Simulation summary

wurtzite AlN, (Ga_Al–O_N) defect complex, charge 0, spin 1/2, about Cs symmetry, nucleus: Al with 4 N at 1.87 to 1.90 Å, 3.09 Å from the atom with the most spin, mean of 2 alike by DD-PBE0 on HSE06 geometries (remark: this charge is never the stable one) → quadrupole coupling constant CQ(²⁷Al) 2.00 MHz, Voronoi atomic spin population ρ 0.010 electrons